Relaxed structures from a DFT study of the etch step (*O)3Si(NH2) + HCl(g) → (*O)2SiCl(NH2) + *OH (HCl breaking the Si-O back bond) on α-cristobalite SiO2(101) with 4.9 NH2 per nm²

They can include metastable forms, forms that only their symmetry keeps from distorting, and reference structures, such as a clean host or a free molecule. Many lattices were held, and may come from another functional. Learned potentials proposed many of the starting structures, and made any amorphous part.

A slab (1 Cl, 25 H, 8 N, 56 O and 32 Si atoms), relaxed in r2SCAN+rVV10 with the first 40 atoms held:
122
Lattice="12.8567 0 0 -2.0524 12.6918 0 0 0 22.5" pbc="T T F"
H 7.08 2.814 6
H 3.353 5.987 6
H -0.375 9.16 6
H 8.755 12.333 6
H 1.73 0.184 6.474
H 10.859 3.357 6.474
H 7.132 6.53 6.474
H 3.405 9.703 6.474
O 5.86 1.102 7.332
O 2.133 4.275 7.332
O 11.262 7.448 7.332
O 7.535 10.621 7.332
Si 6.589 2.542 7.355
Si 2.862 5.715 7.355
Si -0.866 8.888 7.355
Si 8.264 12.061 7.355
Si 2.254 0.295 7.843
O 9.267 0.518 7.774
Si 11.383 3.467 7.843
O 5.539 3.691 7.774
Si 7.656 6.64 7.843
O 1.812 6.864 7.774
Si 3.929 9.813 7.843
O 10.941 10.037 7.774
O 0 2.816 7.898
O 9.129 5.989 7.898
O 5.402 9.162 7.898
O 1.675 12.335 7.898
Si 5.232 0.017 8.345
O 2.383 1.84 8.29
Si 1.505 3.19 8.345
O 11.512 5.013 8.29
Si 10.634 6.363 8.345
O 7.785 8.186 8.29
Si 6.907 9.536 8.345
O 4.058 11.358 8.29
O 7.806 2.577 8.414
O 4.078 5.75 8.414
O 0.351 8.923 8.414
O 9.481 12.096 8.414
Si 5.376 4.893 8.849
Si 9.104 1.718 8.85
O 10.408 2.674 8.865
O 6.682 5.842 8.868
Si 1.648 8.065 8.854
O 2.957 9.023 8.876
Si 10.778 11.24 8.85
O -0.77 12.19 8.866
O 5.289 0.64 9.839
O 1.536 3.828 9.822
O 10.671 6.998 9.824
O 6.926 10.155 9.832
O 8.9 1.136 10.339
O 5.156 4.313 10.344
O 10.568 10.68 10.349
O 1.442 7.504 10.355
Si 4.687 0.405 11.317
O 0.136 2.17 11.312
Si 0.923 3.582 11.289
O 9.249 5.38 11.327
Si 10.063 6.78 11.298
O 5.739 8.285 11.263
Si 6.34 9.798 11.293
H 4.277 10.641 11.328
O 2.038 11.592 11.354
O 3.539 1.508 11.612
O -0.093 4.783 11.639
O 9.061 7.996 11.632
O 5.142 10.807 11.723
Si 9.473 1.334 11.837
Si 5.733 4.396 11.85
Si -1.698 10.86 11.845
O 7.222 3.779 11.932
O 3.508 6.998 11.925
Si 2.029 7.641 11.858
O -0.199 10.265 11.899
O 10.928 0.655 11.98
O 9.627 2.902 12.219
O 2.156 9.188 12.325
O -1.598 12.41 12.3
O 5.846 0.608 12.424
Si 12.444 1.084 12.384
O 2.136 3.587 12.361
Si 8.731 4.244 12.359
O 5.804 5.905 12.415
O 11.27 6.785 12.374
Si 5.038 7.328 12.369
O 7.524 9.958 12.376
Si 1.308 10.571 12.41
Si 3.39 2.649 12.77
O 4.764 3.526 12.826
Si -0.286 5.911 12.794
Si 8.854 9.119 12.792
O 8.462 0.602 12.86
O 1.04 6.846 12.864
O 10.173 10.065 12.856
Si 7.004 0.639 13.535
N -0.204 1.755 13.939
N 8.906 4.864 13.936
N 5.217 8.071 13.897
H 5.012 9.063 13.951
N 1.322 11.152 14.003
H -0.4 2.746 14.062
H 8.703 5.85 14.088
H 0.989 12.101 14.151
N 3.114 1.946 14.29
H 6.156 2.709 14.251
N -0.546 5.172 14.308
N 8.615 8.383 14.309
H 2.189 11.033 14.512
H 2.14 1.878 14.568
N 6.803 1.991 14.552
H 11.334 5.066 14.564
H 7.649 8.315 14.61
H 12.296 1.233 14.728
H 8.532 4.3 14.689
H 4.817 7.601 14.698
Cl 4.864 11.695 14.798
H 3.726 2.126 15.07
H 0.009 5.472 15.095
H 9.228 8.625 15.072
H 6.777 1.848 15.549

A slab (1 Cl, 25 H, 8 N, 56 O and 32 Si atoms), relaxed in r2SCAN+rVV10 with the first 40 atoms held:
122
Lattice="12.8567 0 0 -2.0524 12.6918 0 0 0 22.5" pbc="T T F"
H 7.08 2.814 6
H 3.353 5.987 6
H -0.375 9.16 6
H 8.755 12.333 6
H 1.73 0.184 6.474
H 10.859 3.357 6.474
H 7.132 6.53 6.474
H 3.405 9.703 6.474
O 5.86 1.102 7.332
O 2.133 4.275 7.332
O 11.262 7.448 7.332
O 7.535 10.621 7.332
Si 6.589 2.542 7.355
Si 2.862 5.715 7.355
Si -0.866 8.888 7.355
Si 8.264 12.061 7.355
Si 2.254 0.294 7.843
O 9.266 0.518 7.774
Si 11.383 3.467 7.843
O 5.539 3.691 7.774
Si 7.656 6.64 7.843
O 1.812 6.864 7.774
Si 3.929 9.813 7.843
O 10.942 10.037 7.774
O 0 2.816 7.898
O 9.129 5.989 7.898
O 5.402 9.162 7.898
O 1.675 12.335 7.898
Si 5.232 0.017 8.345
O 2.383 1.84 8.29
Si 1.505 3.19 8.345
O 11.512 5.013 8.29
Si 10.634 6.363 8.345
O 7.785 8.186 8.29
Si 6.907 9.536 8.345
O 4.058 11.358 8.29
O 7.806 2.577 8.414
O 4.078 5.75 8.414
O 0.351 8.923 8.414
O 9.48 12.096 8.414
Si 9.102 1.719 8.848
Si 5.375 4.895 8.846
O 10.409 2.668 8.87
O 6.681 5.846 8.867
Si 1.649 8.064 8.85
O 2.954 9.019 8.865
Si 10.78 11.239 8.855
O -0.77 12.192 8.865
O 5.3 0.623 9.847
O 1.528 3.842 9.816
O 10.662 7.014 9.819
O 6.98 10.15 9.828
O 8.866 1.134 10.344
O 5.156 4.318 10.338
O 1.44 7.483 10.34
O 10.595 10.692 10.364
H 5.373 11.934 10.956
Si 4.645 0.509 11.321
O 0.083 2.279 11.346
Si 0.892 3.679 11.285
O 9.145 5.506 11.336
Si 10.016 6.869 11.286
Si 6.302 9.961 11.281
O 5.532 8.542 11.378
O 3.583 1.708 11.537
O 5.204 11.137 11.475
O 1.896 11.756 11.45
O -0.107 4.911 11.577
O 9.054 8.13 11.577
Si 9.442 1.442 11.834
Si 5.705 4.498 11.845
Si 1.989 7.702 11.847
Si -1.742 10.932 11.88
O 10.881 0.743 12.001
O 7.179 3.848 11.986
O 3.452 7.036 12.002
O 9.61 3.022 12.121
O -0.265 10.305 12.071
O 2.12 9.27 12.205
O 5.822 6.049 12.283
O -1.648 12.496 12.268
O 5.805 0.713 12.434
Si 12.402 1.171 12.398
O 2.089 3.719 12.374
Si 8.691 4.338 12.356
O 11.198 6.847 12.388
Si 4.976 7.425 12.406
O 7.465 10.034 12.401
Si 1.276 10.636 12.442
Si 3.358 2.783 12.751
O 4.705 3.707 12.847
Si -0.333 5.993 12.772
Si 8.803 9.196 12.783
O 8.406 0.789 12.887
O 0.963 6.968 12.867
O 10.093 10.179 12.889
Si 6.946 0.762 13.562
N 8.909 4.908 13.947
N -0.256 1.82 13.96
N 5.197 8.024 13.992
N 1.364 11.21 14.045
H -0.437 2.815 14.085
H 8.72 5.894 14.115
H 4.928 8.987 14.158
N 3.041 2.08 14.261
H 6.011 2.759 14.34
N -0.58 5.208 14.262
N 8.569 8.391 14.266
H 2.043 1.925 14.405
H 3.528 1.22 14.486
H 2.284 11.277 14.466
N 6.684 2.057 14.628
H 11.31 5.114 14.556
H 7.601 8.297 14.558
H 8.518 4.338 14.686
H 0.711 10.822 14.711
Cl 4.852 11.741 14.728
H 12.252 1.298 14.751
H 4.877 7.446 14.758
H 0.04 5.39 15.035
H 9.172 8.611 15.044
H 6.594 1.855 15.612

A slab (1 Cl, 25 H, 8 N, 56 O and 32 Si atoms), relaxed in r2SCAN+rVV10 with the first 40 atoms held:
122
Lattice="12.8567 0 0 -2.0524 12.6918 0 0 0 22.5" pbc="T T F"
H 7.08 2.814 6
H 3.353 5.987 6
H -0.375 9.16 6
H 8.755 12.333 6
H 1.73 0.184 6.474
H 10.859 3.357 6.474
H 7.132 6.53 6.474
H 3.405 9.703 6.474
O 5.86 1.102 7.332
O 2.133 4.275 7.332
O 11.262 7.448 7.332
O 7.535 10.621 7.332
Si 6.589 2.542 7.355
Si 2.862 5.715 7.355
Si -0.866 8.888 7.355
Si 8.264 12.061 7.355
Si 2.254 0.295 7.843
O 9.267 0.518 7.774
Si 11.383 3.467 7.843
O 5.539 3.691 7.774
Si 7.656 6.64 7.843
O 1.812 6.864 7.774
Si 3.929 9.813 7.843
O 10.941 10.037 7.774
O 0 2.816 7.898
O 9.129 5.989 7.898
O 5.402 9.162 7.898
O 1.675 12.335 7.898
Si 5.232 0.017 8.345
O 2.383 1.84 8.29
Si 1.505 3.19 8.345
O 11.512 5.013 8.29
Si 10.634 6.363 8.345
O 7.785 8.186 8.29
Si 6.907 9.536 8.345
O 4.058 11.358 8.29
O 7.806 2.577 8.414
O 4.078 5.75 8.414
O 0.351 8.923 8.414
O 9.481 12.096 8.414
Si 5.373 4.889 8.849
Si 1.653 8.067 8.85
Si 10.78 11.242 8.849
Si 9.102 1.718 8.854
O 10.408 2.67 8.865
O 6.679 5.846 8.868
O 2.956 9.023 8.866
O -0.771 12.191 8.869
O 5.271 0.659 9.821
O 1.562 3.819 9.824
O 10.647 6.978 9.848
O 6.936 10.192 9.815
O 8.89 1.134 10.345
O 5.145 4.3 10.335
O 1.472 7.499 10.348
O 10.58 10.679 10.356
Si 4.673 0.439 11.298
O 0.15 2.193 11.321
Si 0.95 3.601 11.296
Si 10.094 6.696 11.339
O 5.587 8.515 11.312
Si 6.316 9.954 11.275
O 1.839 11.716 11.334
O 9.335 5.279 11.366
O 3.65 1.638 11.638
O -0.035 4.83 11.622
O 5.28 11.125 11.643
O 9.047 7.886 11.737
Si 9.47 1.309 11.849
Si 5.736 4.466 11.831
O 10.945 0.659 11.944
O 7.194 3.788 11.921
Si 2.028 7.688 11.857
Si -1.687 10.877 11.851
O 3.507 7.051 12.009
O -0.228 10.217 11.985
O 5.871 6.027 12.231
O 9.577 2.855 12.288
O 2.149 9.247 12.274
O 7.552 10.001 12.332
O -1.591 12.422 12.305
O 5.877 0.467 12.377
Si 12.447 1.103 12.381
O 2.135 3.616 12.396
Si 8.686 4.213 12.41
O 11.273 6.753 12.438
Si 5.046 7.406 12.365
Si 1.297 10.618 12.393
Si 8.86 9.146 12.703
Si 3.444 2.751 12.806
Si -0.248 5.908 12.823
Si 5.113 12.267 12.796
O 8.492 0.5 12.862
O 4.745 3.718 12.875
O 1.026 6.92 12.855
O 10.153 10.079 12.854
N -0.236 1.77 13.939
N 8.583 4.903 13.942
N 5.371 8.033 13.931
N 1.52 11.257 13.957
H 12.314 2.735 14.063
H 5.112 9.006 14.098
H 1.333 12.248 14.098
N 3.192 2.005 14.316
N -0.463 5.105 14.301
H 7.524 8.093 14.303
N 8.459 8.54 14.344
N 4.875 11.509 14.308
H 9.347 5.376 14.423
H 3.893 11.338 14.519
H 2.219 1.913 14.59
H 7.965 4.493 14.626
H 12.31 1.216 14.727
H 5.063 7.472 14.717
H 1.169 10.724 14.743
H 0.389 4.854 14.787
H 9.172 7.858 14.847
H 11.76 5.575 14.957
H 8.364 9.32 14.995
H 3.773 2.264 15.099
H 5.331 11.924 15.109
Cl 10.259 6.904 15.97

A slab (24 H, 8 N, 56 O and 32 Si atoms), relaxed in r2SCAN+rVV10 with the first 40 atoms held:
120
Lattice="12.8567 0 0 -2.0524 12.6918 0 0 0 22.5" pbc="T T F"
H 7.08 2.814 6
H 3.353 5.987 6
H -0.375 9.16 6
H 8.755 12.333 6
H 1.73 0.184 6.474
H 10.859 3.357 6.474
H 7.132 6.53 6.474
H 3.405 9.703 6.474
O 5.86 1.102 7.332
O 2.133 4.275 7.332
O 11.262 7.448 7.332
O 7.535 10.621 7.332
Si 6.589 2.542 7.355
Si 2.862 5.715 7.355
Si -0.866 8.888 7.355
Si 8.264 12.061 7.355
Si 2.254 0.295 7.843
O 9.267 0.518 7.774
Si 11.383 3.467 7.843
O 5.539 3.691 7.774
Si 7.656 6.64 7.843
O 1.812 6.864 7.774
Si 3.929 9.813 7.843
O 10.941 10.037 7.774
O 0 2.816 7.898
O 9.129 5.989 7.898
O 5.402 9.162 7.898
O 1.675 12.335 7.898
Si 5.232 0.017 8.345
O 2.383 1.84 8.29
Si 1.505 3.19 8.345
O 11.512 5.013 8.29
Si 10.634 6.363 8.345
O 7.785 8.186 8.29
Si 6.907 9.536 8.345
O 4.058 11.358 8.29
O 7.806 2.577 8.414
O 4.078 5.75 8.414
O 0.351 8.923 8.414
O 9.481 12.096 8.414
Si 9.103 1.719 8.852
O 10.409 2.673 8.867
Si 5.376 4.893 8.852
O 6.682 5.847 8.868
Si 1.649 8.066 8.852
O 2.955 9.019 8.868
Si 10.778 11.238 8.852
O -0.773 12.192 8.868
O 5.268 0.656 9.822
O 1.541 3.827 9.824
O 10.67 7.002 9.823
O 6.94 10.176 9.823
O 8.898 1.153 10.353
O 5.172 4.328 10.353
O 1.444 7.5 10.352
O 10.573 10.672 10.352
Si 4.663 0.428 11.295
O 0.154 2.18 11.327
Si 0.935 3.598 11.296
O 9.286 5.352 11.327
Si 10.064 6.771 11.296
O 5.561 8.527 11.329
Si 6.338 9.946 11.297
O 1.833 11.7 11.328
O 3.64 1.63 11.631
O -0.086 4.802 11.633
O 9.04 7.972 11.634
O 5.312 11.145 11.64
Si 9.464 1.328 11.86
Si 5.736 4.502 11.86
Si 2.009 7.674 11.859
Si -1.718 10.846 11.859
O 10.937 0.683 11.985
O 7.209 3.857 11.987
O 3.483 7.03 11.984
O -0.244 10.203 11.983
O 9.574 2.881 12.298
O 5.847 6.055 12.301
O 2.12 9.227 12.299
O -1.607 12.4 12.298
O 5.863 0.457 12.376
Si 12.458 1.089 12.388
O 2.131 3.621 12.383
Si 8.73 4.262 12.389
O 11.262 6.796 12.38
Si 5.003 7.437 12.389
O 7.539 9.973 12.377
Si 1.277 10.609 12.387
Si 3.439 2.751 12.791
Si -0.289 5.925 12.791
Si 8.841 9.098 12.79
Si 5.113 12.274 12.793
O 8.471 0.541 12.874
O 4.742 3.714 12.872
O 1.016 6.885 12.871
O 10.147 10.057 12.872
N -0.18 1.746 13.948
N 8.947 4.921 13.95
N 5.219 8.097 13.949
N 1.497 11.268 13.948
H -0.365 2.74 14.074
H 8.776 5.917 14.072
H 5.042 9.092 14.073
H 1.311 12.262 14.072
N 3.191 1.997 14.301
N -0.544 5.175 14.302
N 8.586 8.346 14.301
N 4.853 11.527 14.306
H 3.87 11.411 14.542
H 2.215 1.896 14.566
H 11.336 5.072 14.561
H 7.606 8.239 14.55
H 12.312 1.226 14.735
H 8.573 4.407 14.736
H 4.852 7.581 14.737
H 1.134 10.749 14.736
H 3.758 2.283 15.085
H 0.019 5.462 15.089
H 9.129 8.662 15.09
H 5.379 11.861 15.099

A slab (1 Cl, 25 H, 8 N, 56 O and 32 Si atoms), relaxed in r2SCAN+rVV10 with the first 40 atoms held:
122
Lattice="12.8567 0 0 -2.0524 12.6918 0 0 0 22.5" pbc="T T F"
H 7.08 2.814 6
H 3.353 5.987 6
H -0.375 9.16 6
H 8.755 12.333 6
H 1.73 0.184 6.474
H 10.859 3.357 6.474
H 7.132 6.53 6.474
H 3.405 9.703 6.474
O 5.86 1.102 7.332
O 2.133 4.275 7.332
O 11.262 7.448 7.332
O 7.535 10.621 7.332
Si 6.589 2.542 7.355
Si 2.862 5.715 7.355
Si -0.866 8.888 7.355
Si 8.264 12.061 7.355
Si 2.254 0.295 7.843
O 9.267 0.518 7.774
Si 11.383 3.467 7.843
O 5.539 3.691 7.774
Si 7.656 6.64 7.843
O 1.812 6.864 7.774
Si 3.929 9.813 7.843
O 10.941 10.037 7.774
O 0 2.816 7.898
O 9.129 5.989 7.898
O 5.402 9.162 7.898
O 1.675 12.335 7.898
Si 5.232 0.017 8.345
O 2.383 1.84 8.29
Si 1.505 3.19 8.345
O 11.512 5.013 8.29
Si 10.634 6.363 8.345
O 7.785 8.186 8.29
Si 6.907 9.536 8.345
O 4.058 11.358 8.29
O 7.806 2.577 8.414
O 4.078 5.75 8.414
O 0.351 8.923 8.414
O 9.481 12.096 8.414
Si 1.65 8.067 8.847
Si 9.102 1.72 8.853
O 10.41 2.67 8.866
Si 5.376 4.892 8.854
O 6.682 5.847 8.867
O 2.955 9.02 8.866
Si 10.779 11.24 8.851
O -0.772 12.192 8.869
O 5.264 0.65 9.825
O 1.534 3.814 9.832
O 10.705 6.989 9.83
O 6.938 10.168 9.83
O 1.44 7.493 10.336
O 8.877 1.159 10.352
O 5.176 4.332 10.357
O 10.571 10.677 10.354
Si 4.655 0.431 11.299
O 0.155 2.16 11.335
Si 0.933 3.581 11.308
O 9.343 5.265 11.266
Si 10.093 6.694 11.286
O 5.527 8.519 11.311
Si 6.303 9.933 11.288
O 1.806 11.716 11.341
O 3.648 1.646 11.631
O 9.029 7.882 11.604
O 5.301 11.138 11.647
O -0.074 4.785 11.671
Si 1.992 7.681 11.845
O 10.923 0.669 11.944
Si 9.451 1.322 11.857
Si 5.721 4.513 11.871
Si -1.72 10.839 11.864
O 7.194 3.872 12.021
O 3.459 7.019 11.979
O -0.253 10.197 11.993
O 9.565 2.87 12.312
O 5.831 6.067 12.307
O 2.129 9.239 12.259
O -1.635 12.382 12.338
O 5.858 0.454 12.379
Si 12.431 1.076 12.392
O 2.123 3.609 12.401
Si 8.723 4.258 12.381
O 11.225 6.742 12.432
Si 4.97 7.439 12.39
O 7.516 9.924 12.377
Si 1.273 10.606 12.396
Si 8.837 9.061 12.676
Si 3.437 2.75 12.807
Si -0.289 5.908 12.831
O 0.977 6.923 12.838
O 10.115 10.016 12.837
Si 5.102 12.27 12.803
O 8.469 0.523 12.87
O 4.731 3.725 12.882
N 8.769 5.067 13.889
N 5.191 8.121 13.937
N -0.261 1.738 13.956
H 8.268 7.222 14.002
N 1.497 11.237 13.962
H 12.216 2.672 14.096
H 4.984 9.111 14.056
H 1.302 12.226 14.105
N 8.538 8.198 14.214
N 3.184 1.994 14.31
N -0.547 5.156 14.331
H 9.679 5.297 14.285
N 4.849 11.52 14.311
H 3.868 11.385 14.547
H 2.214 1.906 14.594
H 8.2 4.675 14.629
H 12.333 1.151 14.738
H 0.275 4.733 14.747
H 4.845 7.606 14.736
H 7.763 8.597 14.744
H 1.149 10.699 14.746
H 9.413 8.038 14.9
H 11.871 5.776 15.025
H 3.782 2.215 15.092
H 5.365 11.858 15.11
Cl 10.677 7.42 16.011

A slab (24 H, 8 N, 56 O and 32 Si atoms), relaxed in r2SCAN+rVV10 with the first 40 atoms held:
120
Lattice="12.8567 0 0 -2.0524 12.6918 0 0 0 22.5" pbc="T T F"
H 7.08 2.814 6
H 3.353 5.987 6
H -0.375 9.16 6
H 8.755 12.333 6
H 1.73 0.184 6.474
H 10.859 3.357 6.474
H 7.132 6.53 6.474
H 3.405 9.703 6.474
O 5.86 1.102 7.332
O 2.133 4.275 7.332
O 11.262 7.448 7.332
O 7.535 10.621 7.332
Si 6.589 2.542 7.355
Si 2.862 5.715 7.355
Si -0.866 8.888 7.355
Si 8.264 12.061 7.355
Si 2.254 0.295 7.843
O 9.267 0.518 7.774
Si 11.383 3.467 7.843
O 5.539 3.691 7.774
Si 7.656 6.64 7.843
O 1.812 6.864 7.774
Si 3.929 9.813 7.843
O 10.941 10.037 7.774
O 0 2.816 7.898
O 9.129 5.989 7.898
O 5.402 9.162 7.898
O 1.675 12.335 7.898
Si 5.232 0.017 8.345
O 2.383 1.84 8.29
Si 1.505 3.19 8.345
O 11.512 5.013 8.29
Si 10.634 6.363 8.345
O 7.785 8.186 8.29
Si 6.907 9.536 8.345
O 4.058 11.358 8.29
O 7.806 2.577 8.414
O 4.078 5.75 8.414
O 0.351 8.923 8.414
O 9.481 12.096 8.414
Si 9.101 1.717 8.845
Si 1.65 8.069 8.845
O 10.408 2.669 8.868
Si 5.379 4.892 8.854
O 6.682 5.848 8.867
O 2.955 9.02 8.867
Si 10.778 11.239 8.851
O -0.773 12.194 8.867
O 5.274 0.655 9.824
O 1.529 3.817 9.835
O 10.675 6.984 9.837
O 6.945 10.175 9.822
O 8.866 1.114 10.323
O 1.437 7.497 10.338
O 10.577 10.671 10.349
O 5.199 4.325 10.36
Si 4.67 0.426 11.296
O 0.154 2.147 11.324
Si 0.935 3.562 11.309
O 9.331 5.317 11.337
Si 10.062 6.76 11.313
O 5.561 8.536 11.329
Si 6.343 9.954 11.297
O 1.823 11.708 11.321
O 3.654 1.635 11.634
O 5.318 11.158 11.626
O -0.085 4.753 11.701
O 9.047 7.961 11.652
Si 9.465 1.294 11.812
Si 2.014 7.686 11.836
O 10.932 0.626 11.898
Si 5.741 4.515 11.875
Si -1.717 10.82 11.858
O 3.48 7.028 11.956
O -0.237 10.184 11.97
O 7.212 3.874 12.057
O 9.615 2.857 12.19
O 5.837 6.067 12.307
O 2.139 9.238 12.274
O -1.596 12.375 12.311
O 5.859 0.446 12.39
Si 12.433 1.039 12.356
O 2.122 3.591 12.406
Si 8.757 4.225 12.388
O 11.255 6.794 12.418
Si 4.993 7.448 12.385
O 7.54 9.994 12.379
Si 1.278 10.607 12.376
Si 3.449 2.745 12.801
Si -0.285 5.932 12.791
O 1.004 6.913 12.839
Si 8.821 9.094 12.81
Si 5.121 12.273 12.792
O 8.479 0.546 12.858
O 4.738 3.723 12.876
O 10.148 10.032 12.859
N 12.553 1.695 13.938
N 5.169 8.116 13.942
N 1.487 11.259 13.94
N 8.917 4.836 13.973
H 12.05 2.567 14.075
H 4.989 9.111 14.062
H 1.285 12.249 14.067
N 3.199 2.001 14.314
H 9.87 4.855 14.327
N -0.566 5.203 14.323
N 8.483 8.459 14.346
N 4.87 11.533 14.303
H 7.495 8.236 14.455
H 2.236 1.928 14.619
H 0.19 4.603 14.639
H 9.024 7.653 14.632
H 3.904 11.458 14.604
H 12.308 1.061 14.69
H 8.297 4.457 14.676
H 4.823 7.6 14.739
H 1.128 10.731 14.724
H 3.826 2.192 15.079
H -0.78 5.85 15.073
H 5.503 11.705 15.068
